Q: What does GFN1-xTB (tight binding) give for SnGe [F-43m]?
A: The energy relative to the R3m structure is -62.93 meV/atom.

Q: What does GGA-PBEsol give for zinc-blende indium monophosphide [No. 216] (-1.5% uniaxial deformation along [110])?
A: The energy relative to the unstrained cell is 1.621 meV/atom and the uniaxial stress, positive in tension is -1.351 GPa.